DFT results

At the HSE06 on r2SCAN geometries level, an In atom (neighbours O at 2.07, 2.08, 2.14, 2.15 and 2.22 Å; nearest metal Zn at 2.98 Å; 6.47 Å from the defect) at an O vacancy holding one H (charge 0; as H on metal; the missing O was bonded to 2 Ga and 1 Zn; nearest metals Ga at 1.7 Å, Zn at 2.0 Å, Ga at 2.3 Å, Zn at 3.0 Å and Zn at 3.4 Å) in amorphous InGaZnO4 of low density (5.24 g/cm³) (remark: not checked against measurements; a learned potential made the glass; it may ionize in a larger cell; this method's Ga and In couplings were 30 to 70% too small in two measured radicals; the isotropic part lacks core polarization; this form is never the stable one in HSE06) shows a Fermi contact term for ¹¹⁵In of 63.6 MHz, a principal ¹¹⁵In hyperfine coupling constant of least magnitude of 61.5 MHz, a ¹¹⁵In HFCC (intermediate-magnitude principal component) of 62.1 MHz and a principal hyperfine parameter Aii of ¹¹⁵In (largest in magnitude) of 67.2 MHz.